First-principles data

Compound & Space group & Functional & Shear modulus G [GPa] & Young modulus [GPa] \\
\hline
G-La2Si2O7 & P21/c & r²SCAN & 41 & 107 \\
HfTaSi$_{2}$AsSe & P4mm & PBEsol & 98 & 240 \\
Cs$_{2}$Ni$_{2}$W$_{3}$O$_{12}$ & P2$_{1}$3 & r²SCAN+U & 32 & 79 \\
Mg$_{2}$ZnO$_{3}$ & Immm & r²SCAN & 110 & 274 \\
Li$_{6}$Zn$_{2}$Ta$_{5}$Sb$_{5}$O$_{30}$ & P1 & r²SCAN & 105 & 254 \\
(SF$_{3}$)(BF$_{4}$) & I23 & r²SCAN+rVV10 & 2 & 5 \\
Bi$_{3}$K$_{2}$RbS$_{6}$ & P$\bar{3}$m1, trigonal & r²SCAN+rVV10 & 26 & 66 \\
BiAsO$_{3}$ & P2$_{1}$ & r²SCAN+D4 & 22 & 52 \\